Calculated properties

| Formula | Symmetry | Case | Method | Remark | Result |
|---|---|---|---|---|---|
| Hf2SiN4 | Cc | - | PBE | - | hole effective mass (harmonic mean over directions) 2.083 m0 |
| Sr2ZrHfO6 | Amm2 | - | PBEsol | doubtful | hole effective mass (harmonic mean over directions) 1.314 m0 |
| Sc₄PbTe₇ | P-3m1, no. 164 | - | r2SCAN | - | hole effective mass (harmonic mean over directions) 0.443 m0 |
| ordered Hf₀.₅Ti₀.₅O₂ | P-42₁m, no. 113 | under uniaxial strain of -0.5% in the [100] direction | PBE | - | hole effective mass (harmonic mean over directions) 2.460 m0; strain energy 0.153 meV per atom; axial stress under uniaxial loading (tensile positive) -0.702 GPa |
| SnTiBa₂O₆ | P4/mmm, no. 123 | under 3 GPa pressure | PBE | doubtful | hole effective mass (harmonic mean over directions) 1.193 m0 |
| ferroelectric orthorhombic ZrO₂ | - | +3% biaxial (100) strain at constant perpendicular cell length | PBEsol | - | hole effective mass (harmonic mean over directions) 1.775 m0; strain energy 30.98 meV per atom; avg. in-plane stress (+ = tension) 14.12 GPa |
| LiPO2 | P3m1 | - | PBE+rVV10L | - | hole effective mass (harmonic mean over directions) 0.509 m0 |
| ordered Ba₀.₅Sr₀.₅HfO₃ | P4/mmm, no. 123 | - | GLLB-SC | doubtful | hole effective mass (harmonic mean over directions) 1.671 m0 |
| ordered GaSe₀.₈₇₅S₀.₁₂₅ | P3m1, no. 156 | -3.6% isotropic strain within the (0001) plane | PBE+D3(BJ) | - | hole effective mass (harmonic mean over directions) 0.320 m0; avg. in-plane stress (+ = tension) -4.756 GPa |
| TaAlSr₂O₆ | C2/m, no. 12 | - | PBEsol | doubtful | hole effective mass (harmonic mean over directions) 1.108 m0 |
| ordered CsBaCl₁.₅Br₁.₅ | Pmm2, no. 25 | lattice parameters set to Cs₂Pb₂Cl₃Br₃ values | optB88-vdW | doubtful | hole effective mass (harmonic mean over directions) 1.160 m0 |
| ScGe2SbSe5 | P3m1 | - | rev-vdW-DF2 | - | hole effective mass (harmonic mean over directions) 0.809 m0 |
| Al₂Y₅N₇ | R-3m, no. 166 | - | PBE | doubtful: the gap is so narrow that the bands may be inverted | hole effective mass (harmonic mean over directions) 0.434 m0 |
| AlYScN₃ | P3m1, no. 156 | - | r2SCAN | - | hole effective mass (harmonic mean over directions) 2.054 m0; polycrystalline shear modulus in the Voigt-Reuss-Hill approximation 22.77 GPa; Young's modulus E in the Hill approximation 64.88 GPa; elastic constant C11 214.7 GPa; elastic constant C12 101.2 GPa |
| AuBiO2 | P3m1 | - | PBEsol | doubtful | hole effective mass (harmonic mean over directions) 1.132 m0 |
| InAlN2 | P3m1 | - | r2SCAN | - | hole effective mass (harmonic mean over directions) 0.490 m0 |